- wurtzite GaN [P63mc], Be on Ga's site next to Be on Ga's site, in its lowest form at each charge: HSE (remark: the pair may not be bound; not checked against measurements) minimum eigenvalue of the elastic dipole tensor P(q = -2), electron chemical potential at the VBM (positive for a defect that expands the host) -18.2 eV, median eigenvalue of Pij for q = -2 and EF = Ev (positive = lattice expansion) -17.8 eV, maximum principal elastic dipole, charge -2, EF − E_VBM = 0 (positive for expansion) -12.8 eV
- cubic Sc2O3 [Ia-3], La(i), at the lowest point of the migration energy curve: r²SCAN (remark: a rival form or path lies close; not checked against measurements) minimum eigenvalue of the elastic dipole tensor P(q = +3), electron chemical potential at the VBM (positive for a defect that expands the host) 21.6 eV, median eigenvalue of Pij for q = +3 and EF = Ev (positive = lattice expansion) 24.0 eV, maximum principal elastic dipole, charge +3, EF − E_VBM = 0 (positive for expansion) 24.0 eV